## Mg24Zn4CrV3O32 [C2/m, no. 12]
r2SCAN+U results
volume: 9.5 Å³ per atom

## Li4MgO3 [P2/c, no. 13]
HSE06 results
net moment: 0.00 μB per atom

## LiSi2P3 [Cmc21, no. 36]
r2SCAN results
theoretical band gap: 1.74 eV

## Sc3NiPt2 [P-3m1], (10-11) surface, no spin
r2SCAN results
surface energy: 1.42 J/m²

## Ca4Ta2O9 [P-3c1], (0001) surface
G0W0@r2SCAN, with the vacuum from r2SCAN results
ionisation energy by G0W0 at the most stable face: 5.24 eV
electron affinity by G0W0 at the most stable face: -1.81 eV

## NbCuAu7In [Cm, no. 8]
HSE06 results
remark: the magnetic order is undecided
net moment: 0.00 μB per atom

## LaRh [P63/mmc, no. 194]
r2SCAN results
net moment: 0.00 μB per atom

## Co4Ir5 [Immm, no. 71]
r2SCAN results
shear modulus: 137 GPa
Young's modulus: 354 GPa